Calculated properties

Compound & System & Method & Displacement u$_{⊥}$ from the bulk lattice site (normal to the vicinal plane, positive outwards) [Å] & Mean signed deviation of bond lengths from their bulk values [%] \\
\hline
NiSi$_{2}$ & open ledge with line direction [11-2] on the (111)-oriented surface, CaF2 structure, single-trilayer step on unreconstructed (597) vicinal, complete Si/Ni/Si terraces of width 13.3 Å, next-to-lowest-energy PBEsol edge termination at the center of the chemical potential window, 5-coordinate Si as its least coordinated site, 1 additional Si per edge repeat compared with bulk plus terraces, evaluated at the 5-coordinate Si (bonds counted up to 2.80 Å) & GGA-PBEsol & -0.24 & -2.8 \\